DFT results

ordered Ge0.5Si2.5N4 [Pm, monoclinic]
functional: HSE06
calculated widest band gap in the vicinity of the Fermi level: 5.552 eV
calculated highest occupied to lowest unoccupied eigenvalue gap: 5.552 eV